[r2SCAN] zircon-type LuCrO4(110) slab, t_film = 7.4 Å: average nearest-neighbor distance ⟨d_NN⟩ = 1.777 Å, slab thickness between the outermost nuclei = 6.914 Å, minimum interatomic distance = 1.653 Å
[r2SCAN] Zr2Ti2C3(010) slab (space group C2/m, #12), t_film = 6.5 Å: average nearest-neighbor distance ⟨d_NN⟩ = 2.100 Å, slab thickness between the outermost nuclei = 4.738 Å, minimum interatomic distance = 1.987 Å
[HSE06] CaTiF6(001) slab (space group Fm-3m, #225), t_film = 4.1 Å: average nearest-neighbor distance ⟨d_NN⟩ = 1.910 Å, slab thickness between the outermost nuclei = 3.592 Å, minimum interatomic distance = 1.796 Å
[r2SCAN] Mo2GaC(11-20) slab (space group R3m, #160), t_film = 4.5 Å: average nearest-neighbor distance ⟨d_NN⟩ = 2.180 Å, slab thickness between the outermost nuclei = 3.347 Å, minimum interatomic distance = 1.964 Å
[r2SCAN] V2MoSi(110) slab (space group Ama2, #40), t_film = 5.8 Å: average nearest-neighbor distance ⟨d_NN⟩ = 2.412 Å, slab thickness between the outermost nuclei = 4.508 Å, minimum interatomic distance = 2.319 Å
[r2SCAN] La3Ga3Ge(010) slab (space group Imm2, #44), t_film = 4.4 Å: average nearest-neighbor distance ⟨d_NN⟩ = 2.711 Å, slab thickness between the outermost nuclei = 3.117 Å, minimum interatomic distance = 2.489 Å
[r2SCAN] YHfPt4Ga2(11-20) slab (space group P-6m2, #187), t_film = 10.7 Å: average nearest-neighbor distance ⟨d_NN⟩ = 2.626 Å, slab thickness between the outermost nuclei = 8.649 Å, minimum interatomic distance = 2.539 Å
[r2SCAN] K2AgAuTe2(11-20) slab (space group P-6m2, #187), t_film = 9.4 Å: average nearest-neighbor distance ⟨d_NN⟩ = 2.856 Å, slab thickness between the outermost nuclei = 7.672 Å, minimum interatomic distance = 2.592 Å
[r2SCAN] TaRuGe(11-20) slab (space group P-6m2, #187), t_film = 8.5 Å: average nearest-neighbor distance ⟨d_NN⟩ = 2.557 Å, slab thickness between the outermost nuclei = 6.804 Å, minimum interatomic distance = 2.396 Å
[PBEsol] PtCuAl, (110) film, about 8 Å thick, with Ag for the outermost Cu: average nearest-neighbor distance ⟨d_NN⟩ = 2.501 Å, vertical distance between the top and bottom atoms = 7.528 Å, nearest-neighbour distance from a substitution site to the rest of the slab = 2.673 Å
[r2SCAN] Hf2ZnC(11-20) slab (space group R-3m, #166), t_film = 8.1 Å: average nearest-neighbor distance ⟨d_NN⟩ = 2.340 Å, slab thickness between the outermost nuclei = 6.444 Å, minimum interatomic distance = 2.120 Å
[r2SCAN] MnP-type IrSi(010) slab (space group Pnma, #62), t_film = 4.9 Å: average nearest-neighbor distance ⟨d_NN⟩ = 2.335 Å, slab thickness between the outermost nuclei = 3.275 Å, minimum interatomic distance = 2.312 Å
[PBEsol] CeScSb(001) slab (space group I4/mmm, #139), t_film = 8.1 Å: average nearest-neighbor distance ⟨d_NN⟩ = 3.080 Å, slab thickness between the outermost nuclei = 5.418 Å, minimum interatomic distance = 3.032 Å
[r2SCAN] Y2NiGe6 (space group Amm2), (010) surface, 7.9 Å film: average nearest-neighbor distance ⟨d_NN⟩ = 2.524 Å, slab thickness between the outermost nuclei = 6.888 Å, minimum interatomic distance = 2.279 Å
[r2SCAN] Ta3W2Mo (space group Cmmm), (010) surface, 20.3 Å film: average nearest-neighbor distance ⟨d_NN⟩ = 2.762 Å, slab thickness between the outermost nuclei = 18.15 Å, minimum interatomic distance = 2.724 Å
[r2SCAN] Sc3RhNi2(101) slab (space group P4/mmm, #123), t_film = 9.0 Å: average nearest-neighbor distance ⟨d_NN⟩ = 2.619 Å, slab thickness between the outermost nuclei = 7.809 Å, minimum interatomic distance = 2.518 Å